Simulation summary

With GGA-PBEsol, we obtain for a neutral native zirconium interstitial in FeZr2 (I4/mcm) (cell size N_atoms = 24) a density of states within about 0.4 eV of the Fermi energy of 1.093 states/eV per atom.

With optB86b-vdW, we obtain for a 2D sheet of In2SeS an E_vac − E_VBM of 6.3 eV.